DFT results

| formula | case | functional | remark | result |
|---|---|---|---|---|
| the reaction MoO(CH3)Cl2* + H* → MoOCl2* + CH4* on Mo(110) | - | harmonic transition-state theory on optB88-vdW//rev-vdW-DF2 | the same calculation in rev-vdW-DF2 missed its lab check on barriers; a bond is so stretched that an adsorbate may be little more than its pieces; a lower path, on which other bonds change too, may exist; the barrier may be far too high, as the path may not begin at the reactant's lowest pose; further bonds break past the saddle | log10 k_fwd (s⁻¹ per site, unit coverages) at 200 °C -4.0; log10 k_fwd (s⁻¹ per site, unit coverages) at 300 °C -1.0; log10 k_fwd (s⁻¹ per site, unit coverages) at 400 °C 1.1 |
| the reaction C2H4* → CH2CH* + H* on Ru(10-15) | - | harmonic transition-state theory on rev-vdW-DF2 | this method missed its lab check on barriers | base-10 logarithm of the forward reaction rate constant in s⁻¹ at 200 °C 8.8; base-10 logarithm of the forward reaction rate constant in s⁻¹ at 300 °C 9.6; base-10 logarithm of the forward reaction rate constant in s⁻¹ at 400 °C 10.1; log10 of the backward rate constant in site⁻¹ s⁻¹ at 300 °C and unit coverages 7.4; base-10 logarithm of the reactive sticking coefficient at 300 °C 0.0 |
| reaction Ir(MeCp)(chd)* + O* → Ir(cyclo[CH2CHCHCHCHCH])(MeCp)* + OH* on Ir(111) | chd: 1,3-cyclohexadiene | harmonic transition-state theory on rev-vdW-DF2 | this method missed its lab check on barriers | log10 k_fwd (s⁻¹ per site, unit coverages) at 200 °C 1.0; log10 k_fwd (s⁻¹ per site, unit coverages) at 300 °C 3.3; log10 k_fwd (s⁻¹ per site, unit coverages) at 400 °C 4.9; log10 of the backward rate constant in site⁻¹ s⁻¹ at 300 °C and unit coverages -17.8 |
| NH3* + F* → NH2* + HF* on Rh(211) | - | harmonic transition-state theory on RPBE//rev-vdW-DF2 | a lower minimum lies just before the saddle | log10 k_fwd (s⁻¹ per site, unit coverages) at 200 °C 5.8; log10 k_fwd (s⁻¹ per site, unit coverages) at 300 °C 6.8; log10 k_fwd (s⁻¹ per site, unit coverages) at 400 °C 7.6 |
| reaction AlCl3* → AlCl2* + Cl* on Al/Ni-terminated NiAl(110) precovered with 7.5 Cl per nm² | 0.94 nm² cell | harmonic transition-state theory on RPBE//rev-vdW-DF2 | the layer rearranges into a higher form than its reference, and a lower one may exist; an adsorbed state may be short-lived; the barrier may be too high, as the path starts above the reactants' lowest state; the saddle has no imaginary mode on a rigid slab; may be too fast, as any rise to the separated fragments isn't counted; the reactant is unbound in this method, so this means little | base-10 logarithm of the forward reaction rate constant in s⁻¹ at 200 °C 0.9; base-10 logarithm of the forward reaction rate constant in s⁻¹ at 300 °C 2.9; base-10 logarithm of the forward reaction rate constant in s⁻¹ at 400 °C 4.3 |